PET-OMat-S (machine-learned potential) run on Nb₄Li₃ (space group P6/mmm) finished: minimum optical phonon frequency ω_min at the Γ point (imaginary modes negative) = 26.63 cm^-1
PET-OMat-S (machine-learned potential) run on K₂BaCd₂Se₄ (space group C2/m) finished: minimum optical phonon frequency ω_min at the Γ point (imaginary modes negative) = 36.01 cm^-1
MACE-MPA-0 (machine-learned potential) run on Ir4Ni3Ga (space group I4/mmm) finished: minimum optical phonon frequency ω_min at the Γ point (imaginary modes negative) = 77.00 cm^-1
PET-OMat-S (machine-learned potential) run on CsGeS3 (space group P-1) finished: minimum optical phonon frequency ω_min at the Γ point (imaginary modes negative) = 37.94 cm^-1
HSE06 run on NbCoSi (space group R-3m) finished: minimum optical phonon frequency ω_min at the Γ point (imaginary modes negative) = 166.0 cm^-1
HSE06 run on Cu₃Bi (space group I4/mmm) finished: minimum optical phonon frequency ω_min at the Γ point (imaginary modes negative) = 53.47 cm^-1
MACE-MPA-0 (machine-learned potential) run on PbMg₂Cl₆ (space group P-31m) finished: minimum optical phonon frequency ω_min at the Γ point (imaginary modes negative) = 43.11 cm^-1
PBEsol run on CsKNaAs (space group P-3m1) finished: minimum optical phonon frequency ω_min at the Γ point (imaginary modes negative) = 42.72 cm^-1